r²SCAN+rVV10 run on vacuum-separated ZrO2 (100) slab containing 7 cation planes and constructed from the antipolar orthorhombic structure (space group Pbca), indexing cell: 10.1 × 5.3 × 5.1 Å, adsorbates: none (remark: not checked against measurements) finished: absolute electrostatic potential energy difference between the vacuum regions on either side of the slab = 0.18 eV
PBEsol on r²SCAN+rVV10 geometries run on a free-standing (111) film of 5 cation layers cut from non-polar orthorhombic (Pbcn) Hf0.5Zr0.5O2, indexed on a 4.9 × 5.7 × 5.2 Å cell, Hf and Zr in alternate planes, with 1 HF taken up on each face per 48 Å² cell (remark: not checked against measurements; it may have no barrier to the lower form; sensitive to the arrangement of H; only metastable) finished: absolute electrostatic potential energy difference between the vacuum regions on either side of the slab = 0.09 eV